Simulation summary

At the r2SCAN meta-GGA level, Ti₂OsIr₂Ge₂ (I-42d) shows an average volume per atom of 15.4 Å3/atom.